Computed values

Compound  System  Method  Remark  Result
aqueous cleavage of the Si-O bond of SiH-O at a corner of the cage Si4O6, whose other corners bear H (a cluster model of hydrogen silsesquioxane) by water (helped by H3PO4)  3 additional explicit water molecules, 1 M etchant, associative mechanism  LC-ωPBE-D3(BJ)/SMD//B3LYP-D4  this method missed its lab check  Gibbs free energy change from the separated reactants to the second intermediate, an adduct, at 25 °C 33.2 kJ mol⁻¹
Si–O bond cleavage in Si(OSiH₃)₂(OH)-OSiH₃ (SiO₂ cluster model) by HF with HCl in aqueous solution  reactants plus 3 explicit H2O, preformed etchant complex conc. 1 M, associative mechanism  ωB97M-V/SMD//B3LYP-D4  this method missed its lab check  Gibbs free energy change from the separated reactants to the second intermediate, an adduct, at 25 °C 50.5 kJ mol⁻¹; G(TS3, H transfer) − G(isolated reactants) at 25 °C 51.4 kJ mol⁻¹
the aqueous cleavage of the Ti-O bond of TiF3-OTi(OH)3 (a cluster model of TiO2) by HCl  3 further explicit waters, etchant at 1 mol/L, its parts already together, a path on which the metal first binds the new group  PBE0-D3(BJ)/SMD//B3LYP-D4  this method missed its lab check; a structure keeps a stray imaginary mode; includes the metal's uptake of water; the metal may hold too few waters; forms with a further bridge, which can be much lower, were left out  ΔG of the second intermediate vs. separated reactants (bond intact, new ligand other than H2O on the metal, 25 °C) -4.4 kJ mol⁻¹
Si–N bond scission by aqueous HF/H₃PO₄ in the SiN_x model cluster Si(NHSiH₃)₂(OH)-NHSiH₃  reactants plus 3 explicit H2O, preformed etchant complex conc. 1 M, associative mechanism  r²SCAN-D4/SMD//B3LYP-D4  this method missed its lab check  Gibbs free energy change from the separated reactants to the second intermediate, an adduct, at 25 °C 4.2 kJ mol⁻¹
the aqueous cleavage of the Si-N bond of Si(NHSiH3)(NH2)2-NH2 (a cluster model of silicon nitride) by H3PO4  3 further explicit waters, etchant at 1 mol/L, associative path  PBE0-D3(BJ)/SMD//B3LYP-D4  this method missed its lab check  Gibbs free energy change from the separated reactants to the second intermediate, an adduct, at 25 °C -28.6 kJ mol⁻¹